DFT results

amorphous SiO2 with 4.1 OH per nm², reaction O-H* + Mo(NtBu)2(NMe2)2 → O-Mo(NtBu)2(NMe2)* + HNMe2 (Mo(NtBu)2(NMe2)2 = bis(tert-butylimido)bis(dimethylamido)molybdenum) at a full inhibitor layer of acetic acid (bound by AcOH + OH* → C2H3O2* + H2O; 3.4 per nm²), less one molecule per cell,, 1.45 nm² cell; rev-vdW-DF2//r2SCAN+rVV10 (remark: not checked against measurements; one patch of a glass that a learned potential made; the slab has a lower form); reaction energy from the separated reactants to the adsorbed products: -1.25 eV
Cl-covered Ge(111) with one adatom bound to each topmost Ge, etch step (*Ge)3GeCl + H2O(g) → (*Ge)3Ge(OH) + HCl(g) (H2O replacing Cl), 1.25 nm² cell; RPBE//r2SCAN+rVV10 (remark: not checked against measurements); reactant adsorption energy (negative if bound): 0.05 eV; ΔE (separated reactants → separated products): 0.40 eV; energy of the adsorbed products relative to the separated reactants: 0.38 eV; energy required to desorb the volatile reaction product: 0.03 eV
diamond cubic silicon, hydrogen on a lattice site (HSi), charge +1, H relaxed off the site, like an interstitial beside a vacancy, no free-carrier scattering; PBEsol (partly with r2SCAN force constants) + T-matrix and Boltzmann transport (remark: the same calculation in r2SCAN missed its lab check on dopants that give free carriers; rough, as it's largely extrapolated to long waves; from a small supercell, whose images affect the defect strongly; rough, as an atom is too loosely held to be harmonic; sensitive to a small gap between the defect's levels); 300 K lattice thermal conductivity at a defect density of 1E21 cm-3: 7.11 W/(m K)
reduced-density amorphous InGaZnO4 (ρ = 4.75 g cm⁻³), Zn atom (bonded to 4 O at 1.82 to 2.17 Å), defect-free, quenched sample 8; LAK on r2SCAN geometries (remark: such values missed their lab check; a learned potential made the glass); C_Q (e²qQ/h) of ⁶⁷Zn: -35.3 MHz